Relaxed structures from a DFT study of Co on Ga's site at the threading screw (c-type) dislocation in GaN (P63mc)

They can include metastable forms and reference structures, such as a clean host or a free molecule. Learned potentials proposed many of the starting structures, and made any amorphous part.

The defect in the dipole's cell (CoGa335N336, charge -1, net moment 3 μB), relaxed in r2SCAN:
672
Lattice="17.5781 -19.2567 2.5678 20.6375 19.2567 -2.5087 0 0 10.3674" pbc="T T T"
N 15.382 13.296 -1.387
N 16.967 10.533 -1.336
N 23.311 10.566 -1.306
N 24.894 13.332 -1.293
N 20.138 10.554 -1.242
N 18.543 13.315 -1.186
N 21.719 13.327 -1.16
N 23.288 16.095 -0.99
Ga 13.752 8.697 -0.914
Ga 26.522 8.728 -0.896
N 20.11 16.087 -0.944
Ga 15.346 11.453 -0.797
Ga 15.347 5.949 -0.656
Ga 24.926 5.985 -0.688
Ga 16.943 8.703 -0.681
Ga 23.33 8.728 -0.671
Ga 24.924 11.477 -0.736
Ga 20.137 8.718 -0.598
Ga 18.534 11.462 -0.617
Ga 21.729 11.472 -0.598
Ga 16.928 14.212 -0.569
Ga 18.545 5.963 -0.508
Ga 21.738 5.976 -0.515
Ga 20.122 14.215 -0.458
Ga 23.318 14.223 -0.51
Ga 23.339 3.238 -0.35
Ga 16.958 3.212 -0.325
Ga 20.152 3.223 -0.278
N 4.245 3.239 -0.249
Ga 18.506 16.959 -0.237
Ga 21.696 16.966 -0.223
Ga 12.2 0.462 0.022
Ga 15.39 0.467 -0.006
Ga 18.576 0.47 0.006
Ga 21.752 0.482 0.015
Ga 24.912 0.503 -0.01
N 32.803 3.215 -0.005
N 7.492 3.228 0.061
N 9.263 0.387 0.236
Ga 2.626 2.288 0.233
Ga 23.401 -2.263 0.385
Ga 5.824 2.286 0.354
Ga 34.444 2.261 0.381
N 28.256 -3.205 0.489
Ga 13.829 -2.283 0.482
N 9.051 5.947 0.505
N 31.228 5.971 0.463
Ga 26.59 -2.234 0.613
Ga 31.237 2.226 0.624
N 29.583 3.22 0.62
N 10.62 8.7 0.699
N 29.656 8.735 0.726
Ga 24.988 -5.015 0.786
N 8.948 -3.144 0.775
N 10.738 3.212 0.81
Ga 32.862 5.011 0.839
N 7.429 -5.922 0.916
Ga 12.245 -5.022 0.907
Ga 10.635 -2.243 0.938
Ga 9.049 2.384 0.874
Ga 7.392 5.031 0.874
N 28.063 5.972 0.911
N 12.222 5.942 0.974
N 13.793 8.694 1.042
Ga 10.65 -7.77 1.137
Ga 26.569 -7.786 1.084
N 31.389 -3.178 1.148
N 26.485 8.736 1.059
Ga 28.153 -5.009 1.193
Ga 8.986 7.778 1.152
N 15.392 11.437 1.157
N 24.898 11.5 1.22
N 5.811 -3.162 1.315
N 26.485 3.193 1.32
Ga 29.707 5.017 1.294
N 15.373 5.919 1.301
N 24.9 5.963 1.267
N 16.965 8.686 1.273
N 23.312 8.726 1.283
N 18.552 11.466 1.337
Ga 29.742 -7.792 1.45
Ga 9.063 -4.984 1.36
N 13.802 3.136 1.44
Ga 10.583 5.023 1.393
N 18.554 5.933 1.447
N 21.731 5.949 1.44
N 20.138 8.708 1.356
N 21.724 11.483 1.356
N 16.974 14.227 1.386
N 23.306 14.255 1.445
Ga 7.477 -7.77 1.493
N 34.515 -3.168 1.524
Ga 29.744 -2.186 1.51
Ga 12.164 7.786 1.539
Ga 28.114 7.801 1.533
N 20.135 14.239 1.496
N 16.975 3.165 1.632
N 23.334 3.184 1.607
Ga 13.756 10.535 1.65
Ga 31.326 -5.035 1.686
N 7.161 -0.37 1.664
N 28.265 0.297 1.716
N 20.157 3.179 1.678
Ga 26.522 10.566 1.71
N 18.542 16.996 1.717
N 21.709 17.003 1.731
Ga 5.874 -5.03 1.782
N 4.16 -0.389 1.807
Ga 28.114 2.25 1.755
Ga 26.531 5.058 1.798
Ga 15.348 7.782 1.841
Ga 24.93 7.812 1.84
Ga 15.367 13.256 1.845
Ga 7.394 -2.252 1.889
N 1.016 -0.407 1.855
N 32.863 -0.373 1.876
N 36.056 -0.409 1.925
Ga 13.753 5.027 1.87
Ga 16.95 10.527 1.895
Ga 23.332 10.562 1.924
Ga 24.926 13.319 1.934
N 12.253 0.289 1.977
N 15.417 0.394 1.95
N 18.594 0.418 1.963
N 21.782 0.424 1.973
N 24.987 0.41 1.957
Ga 18.546 7.79 1.997
Ga 21.739 7.805 1.998
Ga 20.138 10.548 1.988
Ga 18.537 13.29 2.043
N 29.545 -0.294 2.108
Ga 12.232 2.219 2.056
Ga 16.953 5.041 2.098
Ga 23.343 5.058 2.076
Ga 21.729 13.305 2.069
Ga 4.244 -2.279 2.188
Ga 32.89 -2.292 2.156
N 2.615 2.352 2.189
Ga 20.15 5.05 2.161
Ga 23.316 16.059 2.237
N 15.391 -16.03 2.304
N 18.605 -16.024 2.251
N 17.021 -2.336 2.28
N 20.214 -2.326 2.264
N 23.42 -2.323 2.346
Ga 8.804 0.343 2.311
Ga 15.385 2.288 2.319
Ga 24.949 2.311 2.267
N 34.438 2.342 2.342
N 5.802 2.38 2.304
Ga 20.119 16.045 2.283
N 13.84 -2.361 2.434
Ga 18.57 2.3 2.397
Ga 21.76 2.308 2.393
N 16.998 -13.29 2.501
N 20.209 -13.285 2.511
N 18.616 -5.07 2.486
N 21.816 -5.063 2.536
N 13.786 -13.291 2.648
N 18.607 -10.549 2.606
N 17.012 -7.812 2.63
N 20.214 -7.806 2.618
N 15.421 -5.079 2.584
N 26.657 -2.351 2.597
Ga 2.593 0.462 2.59
Ga 5.713 0.474 2.585
N 31.224 2.424 2.622
N 23.423 -13.291 2.693
N 15.402 -10.552 2.681
N 21.815 -10.547 2.685
N 25.014 -5.054 2.743
Ga 17.012 -0.452 2.701
Ga 20.194 -0.444 2.704
Ga 23.39 -0.429 2.732
Ga 26.609 -0.431 2.743
Ga 34.462 0.439 2.692
Ga 31.34 0.543 2.693
Ga 37.643 0.453 2.668
Ga 17.006 -16.975 2.801
N 13.813 -7.814 2.793
N 23.415 -7.802 2.758
Ga 13.849 -0.459 2.754
N 8.962 2.269 2.83
N 7.421 5.059 2.828
N 32.845 5.079 2.796
N 25.016 -10.554 2.919
N 12.2 -10.535 2.904
N 12.234 -5.089 2.859
N 10.681 -2.421 2.898
N 26.603 -7.804 3.04
Ga 18.624 -3.2 2.979
Ga 21.815 -3.186 3.016
Ga 4.198 3.212 2.977
Ga 15.41 -14.23 3.121
Ga 18.602 -14.222 3.059
Ga 21.79 -14.221 3.148
N 10.61 -7.768 3.094
Ga 15.448 -3.209 3.067
Ga 10.718 -0.534 3.107
N 9.032 7.765 3.111
Ga 17.014 -11.473 3.235
Ga 20.201 -11.466 3.24
Ga 17.031 -5.96 3.204
Ga 20.214 -5.95 3.183
N 28.205 -5.074 3.151
Ga 25.016 -3.164 3.191
Ga 32.861 3.195 3.216
Ga 15.431 -8.721 3.34
Ga 18.615 -8.712 3.256
Ga 21.799 -8.706 3.324
Ga 23.398 -5.94 3.314
N 9.01 -4.989 3.322
Ga 7.375 3.179 3.273
N 29.631 5.037 3.254
Ga 13.824 -11.474 3.382
Ga 23.384 -11.468 3.404
N 29.787 -7.805 3.407
Ga 13.855 -5.974 3.382
Ga 12.304 -3.239 3.364
N 10.627 4.97 3.355
Ga 24.976 -8.712 3.541
N 7.433 -7.751 3.45
N 29.938 -2.503 3.471
N 12.205 7.751 3.498
N 28.068 7.8 3.49
Ga 12.239 -8.705 3.566
Ga 26.561 -5.953 3.611
N 31.419 -5.096 3.636
N 13.791 10.527 3.606
Ga 10.648 -11.469 3.672
Ga 10.656 -5.933 3.724
N 5.843 -4.978 3.741
Ga 28.197 -3.236 3.706
N 27.953 2.238 3.743
Ga 8.979 5.925 3.729
Ga 31.284 5.942 3.687
N 26.487 10.568 3.666
N 7.428 -2.171 3.848
Ga 29.62 3.198 3.835
N 13.797 4.985 3.828
N 26.461 5.047 3.753
N 15.378 7.763 3.797
N 24.895 7.807 3.794
N 16.966 10.535 3.848
N 15.377 13.301 3.798
Ga 9.063 -8.695 3.895
Ga 28.151 -8.715 3.872
Ga 10.573 8.7 3.926
N 20.137 10.555 3.941
N 23.311 10.566 3.878
N 24.893 13.331 3.891
Ga 29.749 -5.97 4.037
Ga 9.079 -3.165 3.98
N 12.243 2.177 4.001
Ga 10.567 3.138 4.003
N 23.306 5.04 4.029
N 18.554 7.78 3.951
N 21.725 7.797 3.951
Ga 29.701 8.719 3.953
N 18.542 13.316 3.998
N 21.718 13.327 4.024
Ga 7.477 -5.93 4.143
N 32.981 -2.263 4.106
N 4.251 -2.232 4.144
Ga 29.728 -0.73 4.146
N 16.968 5.012 4.053
N 20.141 5.028 4.114
Ga 28.108 5.969 4.142
N 24.871 2.278 4.219
Ga 12.155 5.932 4.201
N 20.108 16.087 4.24
N 23.287 16.095 4.194
N 15.385 2.247 4.273
N 21.73 2.276 4.347
Ga 13.751 8.7 4.27
Ga 26.522 8.727 4.288
Ga 31.385 -3.31 4.404
N 18.562 2.265 4.352
Ga 15.344 11.456 4.388
Ga 24.924 11.477 4.448
Ga 5.893 -3.175 4.539
N 2.639 0.501 4.543
N 5.845 0.534 4.518
Ga 26.512 3.246 4.533
Ga 15.346 5.95 4.527
Ga 24.925 5.985 4.496
Ga 16.942 8.704 4.502
Ga 23.33 8.728 4.512
N 34.485 0.482 4.647
N 37.665 0.492 4.623
Ga 20.136 8.719 4.586
Ga 18.533 11.463 4.567
Ga 21.729 11.472 4.586
Ga 16.926 14.215 4.615
N 13.779 -0.507 4.71
N 16.982 -0.49 4.656
N 20.165 -0.482 4.658
N 23.323 -0.478 4.686
N 26.407 -0.485 4.705
N 31.303 0.421 4.652
Ga 13.746 3.199 4.662
Ga 18.544 5.963 4.675
Ga 21.737 5.977 4.668
Ga 20.121 14.216 4.726
Ga 23.317 14.223 4.674
N 17 -16.917 4.759
Ga 34.512 -3.224 4.75
Ga 23.333 3.24 4.834
N 18.605 -3.225 4.935
Ga 7.504 -0.403 4.903
Ga 28.013 0.509 4.913
N 4.245 3.239 4.935
Ga 16.958 3.213 4.858
Ga 20.15 3.224 4.906
Ga 18.503 16.96 4.948
N 18.602 -14.175 5.014
N 15.397 -3.231 5.024
N 21.812 -3.221 4.974
Ga 4.252 -0.449 5.04
Ga 21.695 16.966 4.961
N 15.402 -14.181 5.077
N 21.799 -14.167 5.102
N 20.217 -5.963 5.138
Ga 1.047 -0.46 5.084
Ga 32.877 -0.499 5.096
N 10.465 -0.405 5.088
N 17.006 -11.443 5.189
N 20.209 -11.438 5.194
N 18.612 -8.703 5.21
N 17.009 -5.966 5.158
N 25.025 -3.215 5.153
Ga 36.073 -0.473 5.152
Ga 12.199 0.462 5.205
Ga 15.389 0.467 5.177
Ga 18.576 0.47 5.19
Ga 21.749 0.483 5.2
Ga 24.896 0.512 5.181
N 7.493 3.228 5.244
N 32.805 3.21 5.178
N 13.804 -11.442 5.337
N 15.406 -8.704 5.294
N 21.817 -8.704 5.279
N 13.799 -5.961 5.339
N 23.424 -5.962 5.271
N 12.17 -3.204 5.328
N 23.411 -11.45 5.359
N 9.263 0.387 5.419
Ga 2.627 2.288 5.416
Ga 15.406 -16.062 5.529
Ga 18.594 -16.051 5.479
N 12.2 -8.699 5.523
N 25.017 -8.719 5.498
Ga 17.014 -2.283 5.508
Ga 20.204 -2.277 5.491
Ga 5.824 2.286 5.538
N 10.607 -11.46 5.629
N 26.622 -5.96 5.569
Ga 23.394 -2.261 5.571
Ga 34.448 2.26 5.565
N 31.229 5.968 5.645
Ga 17.006 -13.304 5.729
Ga 20.191 -13.296 5.74
N 10.592 -5.932 5.684
Ga 18.616 -5.033 5.716
N 28.248 -3.172 5.668
Ga 13.829 -2.283 5.666
N 9.051 5.948 5.688
Ga 18.606 -10.544 5.836
N 28.199 -8.73 5.83
Ga 20.207 -7.785 5.848
Ga 15.43 -5.037 5.814
Ga 21.805 -5.025 5.765
Ga 26.571 -2.223 5.811
Ga 31.245 2.225 5.819
N 29.58 3.209 5.787
Ga 13.825 -13.304 5.874
Ga 23.375 -13.302 5.919
Ga 15.422 -10.548 5.911
Ga 21.793 -10.541 5.914
N 9.02 -8.696 5.852
Ga 17.02 -7.791 5.86
N 10.62 8.701 5.882
N 29.656 8.733 5.91
Ga 13.834 -7.791 6.023
Ga 23.394 -7.782 5.987
N 29.792 -5.956 5.994
Ga 24.987 -5.009 5.971
N 8.948 -3.144 5.959
N 10.738 3.212 5.994
Ga 32.863 5.01 6.024
Ga 24.979 -10.553 6.146
Ga 12.236 -10.546 6.131
N 7.429 -5.922 6.1
Ga 12.245 -5.022 6.09
Ga 10.635 -2.243 6.121
Ga 9.049 2.385 6.058
Ga 7.392 5.031 6.058
N 28.064 5.967 6.097
N 12.222 5.943 6.158
N 13.793 8.696 6.225
N 26.485 8.735 6.243
Ga 10.65 -7.77 6.321
Ga 26.57 -7.78 6.267
N 31.375 -3.164 6.336
Ga 8.986 7.779 6.336
N 15.39 11.443 6.341
Ga 28.153 -4.991 6.373
N 24.898 11.499 6.404
Ga 9.063 -4.984 6.544
N 5.811 -3.162 6.499
N 26.484 3.185 6.486
Ga 29.711 5.011 6.475
N 15.373 5.919 6.484
N 24.9 5.962 6.45
N 16.964 8.688 6.457
N 20.138 8.709 6.539
N 23.312 8.725 6.466
N 18.551 11.468 6.521
N 21.723 11.483 6.54
Ga 29.739 -7.786 6.633
N 13.802 3.136 6.624
Ga 10.583 5.023 6.577
N 18.553 5.933 6.63
N 21.731 5.949 6.623
N 16.972 14.231 6.569
N 23.306 14.255 6.629
Ga 7.477 -7.77 6.677
N 34.51 -3.165 6.708
Ga 29.729 -2.179 6.735
Ga 12.164 7.787 6.723
Ga 28.114 7.799 6.717
N 20.134 14.24 6.68
N 7.16 -0.37 6.848
N 16.975 3.165 6.816
N 23.336 3.183 6.792
Ga 13.756 10.538 6.833
Ga 31.321 -5.027 6.873
N 28.238 0.376 6.887
N 20.157 3.179 6.862
Ga 26.522 10.565 6.894
N 18.54 16.997 6.901
N 21.708 17.003 6.915
Ga 5.874 -5.03 6.966
N 1.014 -0.407 7.04
N 4.159 -0.389 6.991
Ga 28.125 2.315 6.996
Ga 26.528 5.053 6.981
Ga 15.347 7.783 7.025
Ga 24.93 7.811 7.024
Ga 15.362 13.263 7.028
Ga 7.394 -2.252 7.072
N 32.843 -0.366 7.069
N 36.05 -0.408 7.11
N 15.417 0.394 7.134
N 18.595 0.418 7.146
N 25.004 0.409 7.148
Ga 13.753 5.027 7.054
Ga 16.948 10.53 7.078
Ga 23.332 10.561 7.107
Ga 24.926 13.319 7.118
N 12.253 0.289 7.161
N 21.786 0.424 7.157
Ga 12.232 2.219 7.24
Ga 18.545 7.791 7.181
Ga 21.739 7.805 7.182
Ga 20.137 10.549 7.171
Ga 18.535 13.292 7.227
Ga 32.885 -2.284 7.343
N 29.497 -0.269 7.274
Ga 16.953 5.041 7.282
Ga 20.15 5.05 7.345
Ga 23.342 5.058 7.261
Ga 21.728 13.305 7.252
N 18.606 -16.023 7.435
Ga 4.243 -2.279 7.372
N 20.215 -2.326 7.448
N 2.615 2.351 7.373
Ga 23.316 16.059 7.421
N 15.392 -16.03 7.487
N 17.021 -2.336 7.464
N 23.421 -2.321 7.529
Ga 8.804 0.343 7.494
Ga 15.385 2.288 7.503
Ga 24.953 2.31 7.455
N 34.438 2.343 7.524
N 5.802 2.379 7.488
Ga 20.117 16.046 7.467
N 13.84 -2.361 7.618
Ga 18.571 2.3 7.581
Ga 21.762 2.308 7.578
N 16.998 -13.29 7.684
N 20.21 -13.285 7.695
N 18.617 -5.07 7.67
N 21.816 -5.061 7.72
N 13.787 -13.293 7.832
N 18.607 -10.549 7.789
N 17.012 -7.812 7.813
N 20.214 -7.806 7.802
N 15.421 -5.079 7.768
N 26.659 -2.327 7.784
Ga 2.592 0.462 7.774
Ga 5.712 0.473 7.769
N 31.224 2.418 7.805
N 23.423 -13.291 7.877
N 15.402 -10.553 7.865
N 21.815 -10.546 7.869
N 23.416 -7.8 7.942
N 25.016 -5.046 7.926
Ga 13.85 -0.459 7.938
Ga 17.013 -0.452 7.885
Ga 20.197 -0.444 7.888
Ga 23.4 -0.428 7.917
Ga 34.449 0.442 7.876
Ga 31.289 0.529 7.903
Ga 37.639 0.453 7.852
Ga 17.007 -16.975 7.985
N 13.813 -7.814 7.976
N 12.233 -5.089 8.043
Ga 26.649 -0.402 7.986
N 8.962 2.269 8.014
N 7.421 5.058 8.012
N 32.846 5.078 7.979
N 25.016 -10.553 8.103
N 12.199 -10.536 8.087
N 10.681 -2.421 8.082
Ga 18.603 -14.222 8.243
N 26.603 -7.801 8.223
Ga 18.624 -3.199 8.163
Ga 21.816 -3.185 8.201
Ga 4.197 3.211 8.16
Ga 15.411 -14.23 8.305
Ga 21.79 -14.221 8.332
N 10.61 -7.769 8.278
N 28.204 -5.066 8.331
Ga 15.449 -3.209 8.251
Ga 10.718 -0.534 8.291
N 9.031 7.763 8.294
Ga 17.014 -11.473 8.419
Ga 20.201 -11.466 8.424
Ga 18.616 -8.712 8.44
Ga 17.032 -5.96 8.387
Ga 20.215 -5.949 8.367
Ga 25.022 -3.154 8.379
Ga 32.859 3.191 8.4
N 29.64 5.049 8.435
Ga 15.431 -8.721 8.523
Ga 21.8 -8.705 8.508
Ga 23.4 -5.937 8.497
N 9.01 -4.99 8.505
Ga 12.304 -3.24 8.548
Ga 7.375 3.178 8.456
N 10.627 4.969 8.538
Ga 13.824 -11.475 8.566
Ga 23.384 -11.468 8.588
N 7.433 -7.752 8.634
N 29.787 -7.801 8.59
Ga 13.855 -5.974 8.566
Ga 12.239 -8.706 8.749
Ga 24.977 -8.71 8.724
N 29.924 -2.454 8.664
N 12.206 7.749 8.681
N 28.068 7.801 8.674
Ga 26.562 -5.949 8.793
N 31.413 -5.081 8.821
N 13.794 10.523 8.789
N 26.487 10.568 8.85
Ga 10.648 -11.471 8.855
Ga 10.656 -5.934 8.907
N 5.843 -4.979 8.925
Ga 28.203 -3.23 8.896
N 27.975 2.287 8.915
N 26.459 5.049 8.935
Ga 8.979 5.924 8.912
Ga 31.288 5.948 8.871
N 7.427 -2.171 9.031
Ga 29.628 3.214 9.036
N 13.798 4.984 9.011
N 15.379 7.761 8.981
N 24.894 7.808 8.978
Ga 9.063 -8.696 9.079
Ga 28.151 -8.713 9.056
N 18.554 7.779 9.134
N 21.725 7.796 9.135
Ga 10.574 8.698 9.109
Ga 29.702 8.719 9.137
Ga 29.748 -5.965 9.221
Ga 9.079 -3.165 9.163
N 12.243 2.177 9.185
Ga 10.567 3.137 9.187
N 16.969 5.011 9.236
N 23.307 5.039 9.214
Ga 7.477 -5.93 9.327
N 32.978 -2.254 9.291
N 4.251 -2.232 9.328
N 20.142 5.027 9.298
Ga 28.108 5.969 9.322
Ga 29.592 -0.674 9.43
N 24.881 2.278 9.407
Ga 12.156 5.931 9.385
N 15.386 2.247 9.457
N 18.563 2.265 9.535
N 21.732 2.275 9.531
Ga 31.371 -3.285 9.581
Ga 5.892 -3.175 9.723
N 2.638 0.501 9.727
N 5.845 0.534 9.702
Ga 26.528 3.241 9.725
N 16.982 -0.49 9.84
N 20.165 -0.481 9.842
N 34.475 0.484 9.83
N 37.661 0.491 9.807
Ga 13.746 3.199 9.846
N 17 -16.917 9.942
Ga 34.507 -3.22 9.934
N 13.779 -0.507 9.894
N 23.324 -0.478 9.869
N 26.42 -0.518 9.927
N 31.264 0.438 9.859
N 18.606 -3.225 10.119
Ga 7.504 -0.403 10.086
N 18.602 -14.175 10.197
N 15.397 -3.23 10.208
N 21.814 -3.221 10.158
Ga 4.251 -0.449 10.224
Co 27.9 0.649 10.188
N 15.402 -14.181 10.261
N 21.799 -14.168 10.285
N 17.009 -5.966 10.342
N 20.217 -5.963 10.322
N 25.026 -3.225 10.339
Ga 1.045 -0.46 10.267
Ga 32.854 -0.489 10.27
Ga 36.066 -0.471 10.333
N 10.465 -0.405 10.272
N 17.006 -11.443 10.373
N 20.208 -11.439 10.377
N 18.612 -8.703 10.394
N 23.41 -11.451 10.542
N 13.804 -11.442 10.521
N 15.406 -8.704 10.478
N 21.817 -8.705 10.462
N 13.799 -5.96 10.523
N 23.424 -5.966 10.454
N 12.17 -3.204 10.511
Ga 15.405 -16.063 10.713
Ga 18.594 -16.052 10.662
N 12.201 -8.698 10.706
N 25.016 -8.723 10.681
Ga 17.014 -2.283 10.692
Ga 20.206 -2.277 10.675
N 10.61 -11.455 10.812
N 26.621 -5.97 10.752
Ga 17.007 -13.304 10.913
Ga 20.191 -13.296 10.923
N 10.592 -5.932 10.867
Ga 18.617 -5.033 10.899
Ga 21.806 -5.026 10.948
Ga 18.606 -10.545 11.019
N 9.021 -8.695 11.035
N 28.2 -8.733 11.014
Ga 17.02 -7.791 11.043
Ga 20.207 -7.786 11.031
Ga 15.43 -5.037 10.998
Ga 13.825 -13.305 11.058
Ga 23.375 -13.303 11.103
Ga 15.422 -10.548 11.094
Ga 21.793 -10.542 11.098
Ga 13.834 -7.79 11.206
Ga 23.394 -7.784 11.17
N 29.797 -5.965 11.178
Ga 24.979 -10.555 11.33
Ga 12.238 -10.544 11.314
